Computed values

HSE06 gives a (11-20)-oriented RhCo3Ni2 surface (space group P3m1) (7.6 Å thin film) (remark: doubtful: it includes the strain energy of another functional's geometry) a surface formation energy of 1.72 J/m^2.
PBEsol predicts that a (10-10)-oriented MgLaRu surface (space group P-62m) (18.8 Å thin film) has a surface formation energy of 0.95 J/m^2.
MACE-MPA-0 (machine-learned potential) predicts that the (110) surface of Nb3Cr (space group Fm-3m) (4.5 Å film) has a surface formation energy of 2.08 J/m^2.
PBEsol predicts that a (110)-oriented Sc2Ag3 surface (space group I4/mmm) (9.8 Å thin film) has a surface formation energy of 1.26 J/m^2.
HSE06 gives the (010) surface of CrPdAs (space group Pnma) (7.5 Å film) (remark: doubtful: it includes the strain energy of another functional's geometry) a surface formation energy of 1.16 J/m^2.
PBEsol+D3 predicts that a (100)-oriented ordered ZnS0.25Te0.75 surface (space group I-42m) (14.7 Å thin film) (remark: doubtful: it includes the strain energy of another functional's geometry) has a surface formation energy of 0.89 J/m^2.
PBEsol predicts that the (110) surface of V3Ni2 (space group I4/mmm) (7.0 Å film) has a surface formation energy of 3.02 J/m^2.
BLYP gives a (10-11)-oriented Co2ZnSn4 surface (space group R-3m) (7.2 Å thin film) (remark: doubtful: it includes the strain energy of another functional's geometry) a surface formation energy of 0.48 J/m^2.
N12 gives the (100) surface of Ca2CdSbBi (space group Cmc21) (9.3 Å film) (remark: doubtful: it includes the strain energy of another functional's geometry) a surface formation energy of 0.69 J/m^2.
r2SCAN+SOC predicts that a (100)-oriented La2Zn2In surface (space group P4/mbm) (7.2 Å thin film) has a surface formation energy of 0.96 J/m^2.
PET-MAD-S 1.6 (machine-learned potential) predicts that the (001) surface of TiTa2W2Mo4 (space group C2/m) (13.4 Å film) has a surface formation energy of 2.87 J/m^2.
PET-OMAD-S (machine-learned potential) predicts that the (11-20) surface of MgLaPt4Al2 (space group R-3m) (4.3 Å film) has a surface formation energy of 1.28 J/m^2.
LDA gives a (101)-oriented U2N2Te surface (space group I4/mmm) (3.7 Å thin film) a surface formation energy of 1.42 J/m^2.
BLYP+D3 predicts that a (100)-oriented BaSr3Sb2O surface (space group I4mm) (9.9 Å thin film) (remark: doubtful: it includes the strain energy of another functional's geometry) has a surface formation energy of 0.90 J/m^2.
r2SCAN predicts that a (10-10)-oriented Ta2AgAl3 surface (space group P6_3/mmc) (9.0 Å thin film) has a surface formation energy of 2.17 J/m^2.
HSE12s gives a (100)-oriented ScZrTi2P2 surface (space group I4mm) (7.3 Å thin film) (remark: doubtful: it includes the strain energy of another functional's geometry) a surface formation energy of 2.07 J/m^2.